Simulation summary

## Cl- and NH-capped β-Si3N4(0001) (6.0 and 6.0 sites/nm², respectively), (dimethylamino)trimethylsilane adsorbed, 1.50 nm² cell
r2SCAN+rVV10 results
nearest-neighbor distance from the molecule's N to surface Cl: 3.10 angstrom
Bader net charge of the adsorbate: 0.01 e